DFT-r2SCAN run on Ga6PAs2Sb3 (space group P1) finished: lattice constant a = 4.146 Å, cell length b = 7.208 Å, c-axis length = 10.97 Å
DFT (LDA) run on MoSiGe (space group P3212) (remark: doubtful: it includes the strain energy of another functional's geometry) finished: ΔH_mix relative to MoSi2 (P6222) and MoGe2 (P6222) = 27.07 meV/atom
GW (G0W0 from r²SCAN) run on RbCuO2 (space group P21/m) finished: computed bandgap = 3.36 eV
HSE06+D3(BJ) run on Hf3S3Se2Te (space group P3m1), neutral Hf monovacancy (VHf) (next to 3 S), 36-atom supercell, referenced to the pure elements (remark: doubtful: it includes the strain energy of another functional's geometry) finished: defect formation enthalpy ΔH_f = 5.37 eV
vdW-DF run on MoSi2-type Au2Al (101), slab thickness = 15.6 Å finished: electronic density of states near the Fermi level (within about 0.2 eV) = 0.230 states/eV per atom
r²SCAN+D3(BJ) run on TiS2 (space group P63mc), 2D form, 2-layer slab (remark: doubtful) finished: electron affinity (EA) = 5.86 eV
DFT (LDA) run on TaMnRh6 (space group P4/mmm) finished: electronic density of states near the Fermi level (within about 0.4 eV) = 0.991 states/eV per atom, DOS spin polarization near E_F = 25.72 %, largest single-site spin moment (m_max) = 2.988 μ_B
r²SCAN+rVV10 run on BaMnO3 (space group R3m), S substitutional on O (SO) (site 3 of 3), 1 out of 18 finished: net magnetic moment of the simulation cell (spin only) = 6 μ_B, largest single-site spin moment (m_max) = 2.627 μ_B